Calculated properties

crystal & space group & case & functional & remark & result \\
\hline
C2H2BClF3N & P-1, No. 2 & at 1.5 GPa & rVV10 & doubtful: two programs disagree under rVV10 & harmonic mean of the directional hole effective masses 3.928 m0 \\
MnRh5Cu2 & I4/mmm, No. 139 & biaxial ε∥ = -0.8%, (100) plane & HSE & - & net magnetic moment μ 0.4 Bohr magnetons per atom \\
Ca4SbAsBr2 & I-4m2, No. 119 & - & GGA-PBEsol & without LO-TO splitting & highest optical phonon frequency at Γ 222 cm-1 \\
Ni2Au3CuSn6 & P-31c & - & vdW-DF-cx & doubtful: it includes the strain energy of another functional's geometry & E − E(P-31m order, 67% unlike pairs) 0.392 meV atom⁻¹ \\